In the lab, EuS (Fm-3m) shows a zone-centre TO phonon of 178.4 cm⁻¹ (cubic, IR measurement). Within optB88-vdW, rock salt europium sulfide is found to have a zone-center TO phonon frequency of 206 cm-1. Experiment gives BN (F-43m) a zone-centre LO phonon of 161.7 meV, or 1304 cm⁻¹ (zincblende). cubic BN (boron nitride) (space group F-43m) was studied in PBE0, where its top Γ-point phonon frequency ν_max with the long-range dipole-dipole (LO-TO) correction equals 1333 cm-1 and its Γ-point LO phonon wavenumber equals 1333 cm-1.